HSE06 hybrid DFT gives Ga2Al4O9 (space group P-3c1) a computed least direct gap of 6.65 eV.

HSE06 hybrid DFT predicts that the copper beryllium gallium sulfide CuBe2GaS4 (space group #82) has a computed least direct gap of 3.36 eV, a density of 3.54 g/cm³ and an energy above competing phases of 19 meV/atom.